First-principles data

## C28H20Br2HgN8O2 [P-1]
r2SCAN+rVV10 results
electrons per atom (filled shells, Hg 5d): 10
band centre from the valence band top (filled shells, Hg 5d): -5.92 eV
electrons per atom (filled shells, C 2p): 2.6
band centre from the valence band top (filled shells, C 2p): -5.27 eV
electrons per atom (filled shells, O 2p): 4.6
band centre from the valence band top (filled shells, O 2p): -3.67 eV

## Ca5Si2Te2 [Cmce]
r2SCAN+rVV10 results
electrons per atom (filled shells, Si 3p): 4.1
band centre from the valence band top (filled shells, Si 3p): -1.22 eV
electrons per atom (filled shells, Te 5s): 1.8
band centre from the valence band top (filled shells, Te 5s): -11.28 eV
electrons per atom (filled shells, Te 5p): 5.3
band centre from the valence band top (filled shells, Te 5p): -2.90 eV

## Ti2Ni2Zn [Immm]
r2SCAN results
electrons per atom (filled shells, Ti 3d): 3.0
band centre from the Fermi level (filled shells, Ti 3d): -2.02 eV
electrons per atom (filled shells, Ni 3d): 8.8
band centre from the Fermi level (filled shells, Ni 3d): -2.71 eV
electrons per atom (filled shells, Zn 3d): 9.9
band centre from the Fermi level (filled shells, Zn 3d): -7.52 eV

## Sc3RhInGa2Ge2 [Amm2]
r2SCAN results
electrons per atom (filled shells, Sc 3d): 1.9
band centre from the Fermi level (filled shells, Sc 3d): -2.35 eV
electrons per atom (filled shells, Rh 4d): 8.4
band centre from the Fermi level (filled shells, Rh 4d): -3.10 eV
electrons per atom (filled shells, In 5s): 1.0
band centre from the Fermi level (filled shells, In 5s): -6.96 eV

## Li3CaCrN3 [R-3]
r2SCAN results
electrons per atom (filled shells, Cr 3d): 4.5
band centre from the valence band top (filled shells, Cr 3d): -3.68 eV
electrons per atom (filled shells, N 2p): 4.5
band centre from the valence band top (filled shells, N 2p): -3.49 eV

## MgMnAlS4 [Imma]
r2SCAN results
electrons per atom (filled shells, Mn 3d): 5.2
band centre from the Fermi level (filled shells, Mn 3d): -3.62 eV
electrons per atom (filled shells, Al 3p): 1.7
electrons per atom (filled shells, S 3p): 4.9
band centre from the Fermi level (filled shells, S 3p): -3.40 eV

## ScFeSi2 [Pbam]
r2SCAN results
electrons per atom (filled shells, Sc 3d): 2.1
band centre from the Fermi level (filled shells, Sc 3d): -2.39 eV
electrons per atom (filled shells, Fe 3d): 6.9
band centre from the Fermi level (filled shells, Fe 3d): -2.48 eV
electrons per atom (filled shells, Si 3p): 2.9
band centre from the Fermi level (filled shells, Si 3p): -3.80 eV

## CaPd2InGa [P4/nmm]
r2SCAN results
electrons per atom (filled shells, Pd 4d): 9.4
band centre from the Fermi level (filled shells, Pd 4d): -3.33 eV
electrons per atom (filled shells, In 5s): 1.2
band centre from the Fermi level (filled shells, In 5s): -5.77 eV
electrons per atom (filled shells, In 5p): 2.2
band centre from the Fermi level (filled shells, In 5p): -3.01 eV

## PbCu2(SeO3)3 [P-1]
r2SCAN+U results
electrons per atom (filled shells, Pb 6s): 1.9
band centre from the valence band top (filled shells, Pb 6s): -5.43 eV
electrons per atom (filled shells, Pb 6p): 0.9
band centre from the valence band top (filled shells, Pb 6p): -3.10 eV
electrons per atom (filled shells, Cu 3d): 9.2
band centre from the valence band top (filled shells, Cu 3d): -3.33 eV

## ordered GeSe0.5S0.5 [Pmc21]
r2SCAN+rVV10 results
electrons per atom (filled shells, Ge 4s): 1.8
band centre from the valence band top (filled shells, Ge 4s): -6.80 eV
electrons per atom (filled shells, Ge 4p): 2.0
electrons per atom (filled shells, Se 4p): 4.3
band centre from the valence band top (filled shells, Se 4p): -3.14 eV
electrons per atom (filled shells, S 3p): 4.4

## Pu3BiH3 [Pm-3n]
r2SCAN results
electrons per atom (filled shells, Pu 6d): 2.0
electrons per atom (filled shells, Pu 5f): 5.5
band centre from the Fermi level (filled shells, Pu 5f): -1.02 eV
electrons per atom (filled shells, Bi 6s): 1.5
band centre from the Fermi level (filled shells, Bi 6s): -11.01 eV
electrons per atom (filled shells, Bi 6p): 3.3

## TiNbGa2 [Amm2]
r2SCAN results
electrons per atom (filled shells, Ga 4p): 2.4
band centre from the Fermi level (filled shells, Ga 4p): -2.92 eV